Relaxed structures from a DFT study of interstitial Na at the threading edge (a-type) dislocation in ZnO (P63mc)

They can include metastable forms and reference structures, such as a clean host or a free molecule. Learned potentials proposed many of the starting structures, and made any amorphous part.

The defect in the dipole's cell (NaO340Zn340, charge -1), relaxed in r2SCAN:
681
Lattice="27.3351 0 0 1.646 28.0585 -0.0001 0 0 10.4225" pbc="T T T"
Zn 21.296 14.05 -0.001
Zn 1.45 17.525 0.001
Zn 4.532 17.676 -0.001
Zn 7.66 17.728 0
Zn 10.78 17.669 0
Zn 18.513 20.111 0.022
Zn 27.138 20.288 0.029
Zn 9.258 20.53 -0.001
Zn 12.411 20.456 0
Zn 17.548 22.97 0
Zn 25.674 23.238 0.034
Zn 28.555 23.157 0.01
Zn 19.547 25.527 0.005
Zn 26.531 25.81 0.007
Zn 23.994 20.069 0.065
Na 23.191 22.981 1.059
O 3.333 8.894 1.944
O 9.1 9.187 1.939
O 6.173 9.267 1.924
O 10.73 11.929 1.948
O 4.556 11.993 1.941
O 7.665 12.096 1.947
O 21.297 14.057 1.95
O 22.807 16.854 1.923
O 19.802 16.99 1.946
O 21.325 19.725 1.904
O 25.228 23.033 1.864
O 19.659 0.094 1.986
O 23.01 0.141 1.982
O 16.256 0.23 1.981
O 12.82 0.447 1.978
O 26.495 0.365 1.972
O 2.606 0.548 1.974
O 9.402 0.646 1.981
O 6.021 0.681 1.98
O 17.982 2.875 1.974
O 21.328 2.851 1.969
O 24.706 2.915 1.971
O 14.589 3.014 1.973
O 0.824 3.099 1.969
O 11.154 3.237 1.977
O 4.279 3.317 1.977
O 7.713 3.464 1.992
O 19.672 5.603 1.967
O 22.994 5.611 1.965
O 16.351 5.675 1.968
O 26.347 5.703 1.964
O 12.985 5.84 1.968
O 2.427 5.902 1.963
O 9.542 6.125 1.98
O 5.901 6.231 1.983
O 21.32 8.406 1.961
O 18.143 8.454 1.962
O 24.501 8.465 1.959
O 15.013 8.606 1.96
O 27.638 8.633 1.955
O 11.962 8.822 1.953
O 19.758 11.258 1.958
O 22.863 11.262 1.958
O 16.696 11.421 1.959
O 25.935 11.424 1.956
O 13.684 11.648 1.957
O 1.595 11.707 1.952
O 18.264 14.224 1.954
O 24.362 14.19 1.952
O 15.274 14.484 1.96
O 27.324 14.541 1.959
O 12.284 14.717 1.957
O 2.998 14.759 1.954
O 6.091 14.896 1.956
O 9.224 14.881 1.957
O 16.851 17.32 1.962
O 25.711 17.39 1.971
O 1.428 17.548 1.963
O 13.845 17.527 1.962
O 4.517 17.686 1.961
O 7.656 17.732 1.962
O 10.783 17.676 1.962
O 18.516 20.158 1.978
O 23.946 20.229 2.006
O 15.503 20.331 1.962
O 27.087 20.317 1.983
O 2.888 20.45 1.962
O 6.067 20.527 1.964
O 9.253 20.528 1.965
O 12.409 20.458 1.964
O 21.023 22.664 1.987
O 17.592 22.958 1.983
O 14.265 23.142 1.974
O 28.431 23.125 1.975
O 4.391 23.247 1.97
O 7.681 23.29 1.97
O 10.969 23.254 1.971
O 22.988 25.325 1.98
O 19.547 25.493 2
O 16.104 25.73 1.981
O 26.52 25.719 1.981
O 2.601 25.868 1.971
O 12.707 25.92 1.977
O 5.99 25.99 1.973
O 9.348 26.007 1.975
Zn 19.652 1.993 2.591
Zn 23.026 2.043 2.589
Zn 16.252 2.117 2.593
Zn 26.477 2.247 2.591
Zn 12.821 2.33 2.593
Zn 2.6 2.432 2.591
Zn 9.386 2.538 2.594
Zn 6.027 2.571 2.595
Zn 21.334 4.726 2.591
Zn 17.996 4.752 2.592
Zn 24.689 4.795 2.589
Zn 14.632 4.888 2.592
Zn 0.761 4.97 2.588
Zn 11.212 5.108 2.594
Zn 4.22 5.188 2.595
Zn 7.711 5.363 2.599
Zn 16.532 7.532 2.599
Zn 19.718 7.466 2.598
Zn 22.928 7.474 2.597
Zn 26.121 7.558 2.594
Zn 1.913 7.71 2.592
Zn 13.411 7.667 2.596
Zn 10.384 7.849 2.595
Zn 4.904 7.919 2.591
Zn 18.175 10.305 2.602
Zn 21.313 10.258 2.602
Zn 24.451 10.317 2.6
Zn 15.109 10.458 2.599
Zn 27.533 10.482 2.595
Zn 3.188 10.739 2.586
Zn 12.098 10.67 2.592
Zn 9.148 11.015 2.605
Zn 6.137 11.084 2.599
Zn 19.729 13.098 2.601
Zn 22.871 13.106 2.6
Zn 16.679 13.268 2.599
Zn 25.962 13.268 2.597
Zn 13.689 13.501 2.595
Zn 1.582 13.562 2.591
Zn 4.587 13.826 2.6
Zn 10.698 13.768 2.602
Zn 7.652 13.927 2.607
Zn 21.265 15.881 2.599
Zn 24.432 16.02 2.598
Zn 18.215 16.06 2.6
Zn 15.266 16.338 2.599
Zn 27.311 16.403 2.599
Zn 3.019 16.603 2.603
Zn 12.261 16.564 2.602
Zn 6.101 16.74 2.605
Zn 9.202 16.725 2.606
Zn 22.834 18.638 2.563
Zn 19.789 18.807 2.602
Zn 16.93 19.173 2.606
Zn 25.571 19.269 2.618
Zn 1.367 19.397 2.603
Zn 13.912 19.38 2.6
Zn 4.501 19.54 2.599
Zn 10.811 19.53 2.602
Zn 7.661 19.587 2.601
Zn 19.178 21.928 2.596
Zn 15.875 22.164 2.588
Zn 26.792 22.159 2.596
Zn 2.776 22.308 2.594
Zn 12.589 22.313 2.593
Zn 6.048 22.389 2.595
Zn 9.317 22.39 2.596
Zn 21.188 24.576 2.641
Zn 17.757 24.825 2.603
Zn 24.87 24.797 2.627
Zn 14.358 25.013 2.594
Zn 28.27 24.994 2.591
Zn 4.326 25.119 2.592
Zn 11.006 25.124 2.595
Zn 7.673 25.16 2.595
Zn 22.988 27.279 2.592
Zn 19.566 27.394 2.601
Zn 16.13 27.613 2.596
Zn 26.456 27.593 2.602
Zn 2.575 27.748 2.592
Zn 12.711 27.802 2.594
Zn 5.99 27.871 2.592
Zn 9.35 27.886 2.596
Zn 7.609 8.329 2.756
Zn 22.196 21.21 2.79
O 4.884 7.916 4.542
O 6.153 11.046 4.544
O 21.267 15.88 4.55
O 22.827 18.664 4.511
O 19.649 2.014 4.579
O 16.252 2.134 4.581
O 23.03 2.064 4.576
O 12.822 2.346 4.582
O 26.471 2.26 4.576
O 2.596 2.448 4.58
O 9.391 2.537 4.587
O 6.022 2.57 4.587
O 21.334 4.743 4.571
O 17.997 4.769 4.573
O 24.687 4.814 4.569
O 14.635 4.904 4.574
O 0.756 4.986 4.569
O 11.213 5.122 4.58
O 4.223 5.204 4.58
O 7.721 5.323 4.598
O 16.535 7.538 4.564
O 19.718 7.475 4.565
O 22.925 7.484 4.563
O 26.116 7.566 4.558
O 1.905 7.713 4.551
O 13.414 7.67 4.559
O 10.386 7.849 4.552
O 7.591 8.042 4.601
O 18.171 10.305 4.565
O 21.311 10.261 4.565
O 24.453 10.317 4.563
O 15.104 10.454 4.564
O 27.536 10.477 4.558
O 3.193 10.739 4.55
O 12.09 10.667 4.558
O 9.126 10.966 4.553
O 19.725 13.097 4.561
O 22.874 13.103 4.561
O 16.673 13.264 4.563
O 25.971 13.261 4.56
O 13.678 13.491 4.563
O 1.597 13.551 4.559
O 10.682 13.746 4.561
O 4.603 13.809 4.556
O 7.652 13.905 4.559
O 24.435 16.015 4.554
O 18.226 16.065 4.56
O 15.264 16.327 4.567
O 27.327 16.386 4.569
O 12.255 16.55 4.567
O 3.03 16.593 4.566
O 6.107 16.728 4.565
O 9.199 16.711 4.567
O 19.849 18.836 4.552
O 16.958 19.162 4.572
O 25.604 19.235 4.59
O 1.371 19.391 4.572
O 13.922 19.368 4.572
O 4.503 19.533 4.568
O 10.814 19.52 4.571
O 7.663 19.58 4.57
O 19.22 21.929 4.602
O 15.884 22.159 4.582
O 26.795 22.159 4.581
O 2.766 22.308 4.576
O 12.591 22.309 4.578
O 6.043 22.39 4.575
O 9.315 22.388 4.576
O 21.235 24.568 4.636
O 17.774 24.829 4.598
O 24.791 24.774 4.606
O 14.364 25.018 4.585
O 28.246 25.004 4.584
O 4.315 25.126 4.58
O 11.007 25.129 4.581
O 7.67 25.166 4.579
O 22.987 27.312 4.589
O 19.569 27.401 4.595
O 16.133 27.625 4.587
O 26.442 27.585 4.589
O 2.567 27.761 4.581
O 12.714 27.81 4.584
O 5.985 27.879 4.581
O 9.348 27.893 4.583
O 22.429 21.417 4.689
Zn 5.958 6.282 5.139
Zn 19.648 0.134 5.195
Zn 23.008 0.184 5.192
Zn 16.251 0.255 5.202
Zn 26.495 0.39 5.199
Zn 12.818 0.467 5.199
Zn 2.607 0.572 5.197
Zn 6.02 0.69 5.198
Zn 9.402 0.654 5.199
Zn 17.976 2.897 5.194
Zn 21.328 2.874 5.195
Zn 24.708 2.941 5.189
Zn 14.585 3.033 5.193
Zn 0.826 3.121 5.189
Zn 4.285 3.34 5.189
Zn 11.15 3.253 5.191
Zn 7.712 3.445 5.194
Zn 19.671 5.611 5.192
Zn 22.996 5.62 5.19
Zn 16.344 5.681 5.187
Zn 26.355 5.711 5.18
Zn 12.97 5.843 5.174
Zn 2.449 5.909 5.162
Zn 9.509 6.14 5.154
Zn 18.143 8.449 5.2
Zn 21.32 8.403 5.2
Zn 24.5 8.458 5.197
Zn 15.014 8.595 5.197
Zn 27.635 8.62 5.193
Zn 11.966 8.811 5.194
Zn 3.319 8.888 5.188
Zn 9.075 9.14 5.207
Zn 6.172 9.233 5.195
Zn 19.754 11.251 5.208
Zn 22.866 11.254 5.208
Zn 16.69 11.412 5.204
Zn 25.942 11.411 5.203
Zn 13.679 11.635 5.199
Zn 1.598 11.694 5.193
Zn 10.716 11.905 5.2
Zn 4.564 11.974 5.196
Zn 7.664 12.078 5.207
Zn 21.296 14.048 5.211
Zn 18.258 14.22 5.206
Zn 24.372 14.178 5.209
Zn 15.262 14.47 5.201
Zn 27.339 14.523 5.196
Zn 3.011 14.746 5.203
Zn 12.271 14.7 5.204
Zn 6.095 14.887 5.208
Zn 9.219 14.87 5.209
Zn 22.808 16.868 5.193
Zn 19.811 17 5.209
Zn 16.847 17.307 5.206
Zn 25.728 17.354 5.205
Zn 1.44 17.537 5.212
Zn 13.839 17.515 5.209
Zn 4.526 17.682 5.21
Zn 7.658 17.729 5.211
Zn 10.78 17.67 5.211
Zn 18.535 20.141 5.206
Zn 15.511 20.323 5.214
Zn 27.107 20.305 5.221
Zn 2.898 20.449 5.212
Zn 6.07 20.529 5.208
Zn 9.256 20.53 5.21
Zn 12.415 20.456 5.211
Zn 17.597 22.962 5.207
Zn 28.439 23.143 5.2
Zn 14.27 23.15 5.206
Zn 4.39 23.259 5.203
Zn 7.681 23.299 5.205
Zn 10.972 23.262 5.205
Zn 22.968 25.423 5.231
Zn 19.543 25.522 5.23
Zn 16.105 25.749 5.21
Zn 26.505 25.734 5.227
Zn 2.596 25.89 5.207
Zn 12.708 25.934 5.203
Zn 5.988 26.005 5.202
Zn 9.348 26.02 5.203
Zn 21.373 19.749 5.272
Zn 23.983 20.105 5.263
Zn 20.999 22.699 5.281
Zn 25.294 23.077 5.376
O 9.1 9.187 7.15
O 6.173 9.266 7.135
O 22.803 16.882 7.137
O 19.644 0.125 7.188
O 16.255 0.232 7.193
O 23.017 0.166 7.184
O 12.821 0.446 7.189
O 26.486 0.352 7.185
O 2.603 0.544 7.185
O 9.402 0.645 7.192
O 6.02 0.679 7.191
O 17.974 2.886 7.182
O 21.329 2.859 7.182
O 24.711 2.923 7.179
O 14.587 3.016 7.184
O 0.821 3.094 7.18
O 11.154 3.237 7.188
O 4.278 3.315 7.188
O 7.713 3.463 7.203
O 19.671 5.607 7.177
O 22.995 5.614 7.176
O 16.348 5.68 7.178
O 26.349 5.706 7.174
O 12.984 5.841 7.18
O 2.426 5.9 7.174
O 9.542 6.125 7.191
O 5.901 6.23 7.194
O 21.321 8.408 7.172
O 18.143 8.457 7.172
O 24.502 8.467 7.17
O 15.013 8.609 7.171
O 27.638 8.633 7.166
O 11.962 8.822 7.164
O 3.333 8.892 7.155
O 19.759 11.262 7.169
O 22.863 11.266 7.169
O 16.697 11.426 7.171
O 25.934 11.425 7.167
O 13.684 11.648 7.168
O 1.596 11.704 7.162
O 10.731 11.929 7.159
O 4.557 11.991 7.152
O 7.665 12.096 7.158
O 21.298 14.065 7.162
O 18.269 14.234 7.168
O 24.359 14.195 7.165
O 15.274 14.484 7.17
O 27.327 14.534 7.168
O 12.284 14.717 7.168
O 3 14.757 7.164
O 6.092 14.895 7.167
O 9.224 14.881 7.168
O 19.812 17.018 7.16
O 16.852 17.318 7.173
O 25.723 17.373 7.18
O 1.433 17.544 7.174
O 13.846 17.526 7.173
O 4.521 17.686 7.171
O 7.658 17.732 7.173
O 10.784 17.676 7.173
O 21.354 19.826 7.193
O 18.516 20.147 7.163
O 23.992 20.181 7.21
O 15.504 20.329 7.176
O 27.101 20.299 7.176
O 2.893 20.449 7.175
O 6.069 20.527 7.174
O 9.254 20.528 7.175
O 12.411 20.457 7.175
O 25.086 22.926 7.233
O 17.594 22.954 7.189
O 14.265 23.141 7.183
O 28.416 23.121 7.168
O 4.387 23.246 7.176
O 7.679 23.289 7.179
O 10.968 23.254 7.181
O 22.97 25.42 7.234
O 19.56 25.495 7.223
O 16.11 25.727 7.196
O 26.473 25.672 7.206
O 2.587 25.859 7.19
O 12.709 25.919 7.188
O 5.986 25.988 7.185
O 9.347 26.006 7.187
O 21.006 22.686 7.275
Zn 19.644 2.013 7.8
Zn 16.251 2.119 7.803
Zn 23.032 2.057 7.798
Zn 26.474 2.237 7.798
Zn 12.821 2.33 7.803
Zn 2.598 2.429 7.801
Zn 9.386 2.538 7.805
Zn 6.026 2.57 7.805
Zn 21.334 4.733 7.802
Zn 17.993 4.76 7.803
Zn 24.692 4.8 7.8
Zn 14.631 4.889 7.802
Zn 0.76 4.967 7.798
Zn 11.212 5.108 7.805
Zn 4.219 5.186 7.805
Zn 7.711 5.362 7.809
Zn 16.532 7.536 7.81
Zn 19.718 7.47 7.81
Zn 22.928 7.477 7.808
Zn 26.122 7.56 7.805
Zn 1.912 7.709 7.802
Zn 13.412 7.668 7.807
Zn 10.384 7.849 7.806
Zn 4.904 7.918 7.802
Zn 18.176 10.308 7.813
Zn 21.312 10.261 7.813
Zn 24.451 10.319 7.811
Zn 15.111 10.461 7.81
Zn 27.532 10.483 7.806
Zn 3.188 10.736 7.796
Zn 12.099 10.67 7.803
Zn 9.148 11.015 7.816
Zn 6.137 11.083 7.81
Zn 19.731 13.103 7.812
Zn 22.87 13.109 7.812
Zn 16.683 13.274 7.81
Zn 25.959 13.27 7.807
Zn 13.69 13.502 7.805
Zn 1.585 13.558 7.802
Zn 4.589 13.825 7.811
Zn 10.699 13.768 7.813
Zn 7.653 13.926 7.819
Zn 21.269 15.892 7.804
Zn 24.424 16.029 7.806
Zn 18.228 16.074 7.811
Zn 15.268 16.338 7.809
Zn 27.32 16.393 7.809
Zn 3.024 16.601 7.812
Zn 12.262 16.564 7.813
Zn 6.103 16.739 7.816
Zn 9.203 16.725 7.817
Zn 22.823 18.67 7.793
Zn 19.819 18.841 7.814
Zn 16.94 19.172 7.812
Zn 25.603 19.244 7.833
Zn 1.375 19.394 7.815
Zn 13.914 19.38 7.811
Zn 4.505 19.54 7.81
Zn 10.812 19.53 7.812
Zn 7.662 19.587 7.812
Zn 22.463 21.405 7.842
Zn 19.193 21.908 7.765
Zn 26.783 22.144 7.756
Zn 15.879 22.165 7.792
Zn 2.764 22.312 7.788
Zn 12.59 22.313 7.801
Zn 6.044 22.39 7.802
Zn 9.316 22.39 7.805
Zn 21.243 24.578 7.835
Zn 24.77 24.744 7.816
Zn 17.77 24.818 7.811
Zn 14.36 25.011 7.804
Zn 28.246 24.982 7.798
Zn 4.32 25.116 7.8
Zn 11.006 25.124 7.805
Zn 7.671 25.159 7.805
Zn 22.984 27.346 7.786
Zn 19.569 27.397 7.807
Zn 16.131 27.611 7.805
Zn 26.441 27.563 7.789
Zn 2.569 27.742 7.798
Zn 12.711 27.802 7.804
Zn 5.988 27.869 7.802
Zn 9.349 27.885 7.806
Zn 7.609 8.329 7.967
O 22.84 18.661 9.737
O 26.982 22.12 9.737
O 19.643 2.035 9.791
O 16.251 2.136 9.792
O 23.033 2.09 9.788
O 12.822 2.347 9.793
O 26.476 2.277 9.783
O 2.599 2.452 9.79
O 9.391 2.538 9.798
O 6.023 2.571 9.797
O 17.994 4.777 9.784
O 21.333 4.753 9.782
O 24.689 4.824 9.781
O 14.634 4.905 9.785
O 0.759 4.993 9.78
O 11.213 5.122 9.792
O 4.225 5.206 9.791
O 7.721 5.324 9.809
O 16.534 7.541 9.775
O 19.718 7.479 9.776
O 22.925 7.488 9.774
O 26.117 7.57 9.77
O 1.906 7.715 9.762
O 13.413 7.671 9.77
O 10.386 7.849 9.763
O 4.885 7.916 9.753
O 7.591 8.041 9.813
O 18.171 10.307 9.775
O 21.311 10.263 9.776
O 24.453 10.319 9.774
O 15.105 10.455 9.774
O 27.537 10.478 9.769
O 3.194 10.739 9.761
O 12.09 10.666 9.769
O 6.154 11.044 9.755
O 9.126 10.965 9.765
O 19.725 13.097 9.772
O 22.874 13.105 9.772
O 16.674 13.265 9.774
O 25.971 13.261 9.77
O 1.598 13.55 9.771
O 13.677 13.49 9.774
O 10.683 13.745 9.772
O 4.606 13.806 9.767
O 7.653 13.903 9.77
O 21.265 15.88 9.756
O 24.437 16.016 9.763
O 18.229 16.068 9.771
O 15.261 16.322 9.778
O 27.332 16.382 9.781
O 12.253 16.548 9.778
O 3.039 16.586 9.776
O 6.111 16.724 9.776
O 9.201 16.709 9.778
O 19.844 18.842 9.765
O 16.944 19.152 9.782
O 25.626 19.236 9.811
O 1.394 19.378 9.786
O 13.915 19.364 9.783
O 4.518 19.525 9.78
O 10.814 19.518 9.782
O 7.669 19.577 9.781
O 19.122 21.899 9.783
O 15.858 22.157 9.789
O 2.83 22.3 9.772
O 12.585 22.308 9.787
O 6.064 22.387 9.782
O 9.32 22.387 9.786
O 17.775 24.829 9.81
O 24.794 24.819 9.825
O 14.363 25.02 9.796
O 28.249 25.005 9.8
O 4.322 25.129 9.789
O 11.007 25.131 9.791
O 7.673 25.168 9.79
O 19.572 27.407 9.807
O 22.986 27.39 9.793
O 16.132 27.628 9.797
O 26.449 27.631 9.782
O 2.57 27.77 9.789
O 12.714 27.812 9.794
O 5.987 27.883 9.791
O 9.349 27.895 9.794
O 22.428 21.472 9.857
O 21.255 24.556 9.866
Zn 19.63 0.167 10.418
Zn 23.022 0.222 10.414
Zn 16.249 0.257 10.412
Zn 26.508 0.413 10.409
Zn 12.817 0.469 10.411
Zn 2.612 0.577 10.408
Zn 6.021 0.692 10.41
Zn 9.403 0.656 10.41
Zn 17.969 2.908 10.408
Zn 21.326 2.886 10.405
Zn 14.583 3.034 10.404
Zn 24.715 2.955 10.402
Zn 0.832 3.13 10.4
Zn 4.287 3.343 10.4
Zn 11.15 3.254 10.402
Zn 7.713 3.446 10.405
Zn 19.669 5.616 10.404
Zn 22.997 5.625 10.401
Zn 16.341 5.685 10.399
Zn 26.358 5.716 10.391
Zn 12.969 5.844 10.385
Zn 2.452 5.912 10.373
Zn 9.509 6.14 10.365
Zn 5.96 6.283 10.351
Zn 21.32 8.405 10.412
Zn 18.141 8.451 10.412
Zn 24.501 8.46 10.409
Zn 15.013 8.597 10.408
Zn 27.636 8.622 10.404
Zn 11.966 8.81 10.406
Zn 3.32 8.889 10.4
Zn 9.075 9.139 10.419
Zn 6.173 9.233 10.407
Zn 19.754 11.252 10.42
Zn 22.865 11.255 10.419
Zn 16.69 11.414 10.414
Zn 25.942 11.411 10.414
Zn 13.678 11.634 10.411
Zn 1.599 11.693 10.405
Zn 10.716 11.904 10.411
Zn 4.566 11.972 10.408
Zn 7.665 12.077 10.419
Zn 18.259 14.223 10.415
Zn 24.373 14.178 10.419
Zn 15.261 14.467 10.413
Zn 27.34 14.519 10.409
Zn 3.014 14.74 10.415
Zn 12.271 14.699 10.416
Zn 6.097 14.884 10.419
Zn 9.219 14.869 10.42
Zn 22.806 16.861 10.402
Zn 19.816 17.007 10.418
Zn 16.843 17.299 10.417
Zn 25.734 17.347 10.418
Zn 13.838 17.512 10.42
Zn 21.381 19.807 10.385
Zn 15.502 20.32 10.421
Zn 2.916 20.444 10.421
Zn 6.079 20.529 10.42
Zn 20.818 22.665 10.359
Zn 14.256 23.154 10.419
Zn 4.428 23.266 10.419
Zn 7.693 23.303 10.417
Zn 10.971 23.265 10.418
Zn 22.959 25.542 10.395
Zn 16.104 25.753 10.417
Zn 2.607 25.903 10.412
Zn 12.708 25.936 10.414
Zn 5.994 26.011 10.412
Zn 9.35 26.023 10.413
